Calculated properties

Task: estimate the rev-vdW-DF2 result for a sheet of Cr3AlO4Cl4 (Amm2) (2 layers) (remark: doubtful).
Answer: conduction band minimum below the vacuum level 4.96 eV

Task: estimate the PBEsol result for cubic MoSi3C4 (P-43m, cubic) (remark: not the ground state).
Answer: spin polarization near the Fermi level 6.49 %

Task: estimate the PBEsol result for the (110) surface of Pt2Mo-type VNi2 (Immm) (6.1 Å film).
Answer: mean density of states in a window of roughly ±0.2 eV centred on EF 0.970 states/eV per atom

Q: What does BLYP give for a (010) slab of orthorhombic Na2CdCl4 (Pbam, orthorhombic) (thickness t = 11.8 Å)?
A: The calculated smallest direct gap is 3.559 eV.

Task: estimate the PET-OMat-S (machine-learned potential) result for monoclinic ordered Sn0.6Si0.1Ge0.3 (Pm, monoclinic).
Answer: Voigt–Reuss–Hill shear modulus 26.20 GPa, modulus of elasticity (Hill average) 65.04 GPa, maximum phonon frequency at Γ (simulation cell) 338.9 cm-1, ΔE_mix vs. Cm Sn3Ge2 and Cm Sn3Si2 2.201 meV/atom, Poisson's ratio (Hill) 0.241 and HV (empirical estimate) 3.956 GPa

Q: What does PBEsol give for Ga substituting for Hg (next to 4 S) in HgZnSTe (P3m1) (1 in 8)?
A: The a-axis lattice constant is 4.232 angstrom, the unit-cell edge length c is 13.66 angstrom, the average distance from the dopant site to its 4 nearest neighbors is 2.355 angstrom and the lattice volume change on a per-atom basis is -0.660 %.

Q: What does r2SCAN give for a (100) slab of tetragonal Li2PbGeS4 (I-42m, tetragonal) (thickness t = 9.7 Å)?
A: The conduction band minimum below the vacuum level is 4.21 eV.

Task: estimate the PBEsol+D3 result for the (110) surface of β-SrSi2 (I41/amd) (4.7 Å film) (remark: doubtful: it includes the strain energy of another functional's geometry).
Answer: surface formation energy 0.90 J/m^2

Task: estimate the MACE-MPA-0 (machine-learned potential) result for a neutral Sn antisite on the Pt site (Sn_Pt) in trigonal SnPtS2Se2 (P3m1, trigonal) (24-site supercell, all Δμ = 0 relative to the elemental phases) (remark: doubtful: it includes the strain energy of another functional's geometry).
Answer: formation energy E_f 0.33 eV

Q: What does r2SCAN give for a neutral Cd-on-As antisite (8-fold site) in RbCd4As3 (R-3m) (32-atom cell, from the pure elements)?
A: The formation energy E_f is 1.27 eV.

Task: estimate the rSCAN result for a (11-20) slab of hexagonal HfSe (P-6m2, hexagonal) (thickness t = 5.2 Å) (remark: doubtful: it includes the strain energy of another functional's geometry).
Answer: surface formation energy 1.41 J/m^2

Q: What does EAM (force field) give for a (110) slab of gamma-titanium monoaluminide (thickness t = 12.0 Å)?
A: The surface formation energy is 1.18 J/m^2.